Computed values

tetragonal CuAl2 [I4/mcm], Pt randomly substituted for Cu, concentration 36% on the copper sublattice, 11.9 per 100 sites overall; GGA-PBEsol; DOS at E_F: 0.36 states/(eV atom)
cubic TaN [Fm-3m], free-standing [100] NW (diameter 0.99 nm), Ta16N16 per period, 32 atoms in total; PBEsol on rescaled r²SCAN geometries (remark: functionals differ widely on its moments); DOS at E_F: 0.877 states/(eV atom)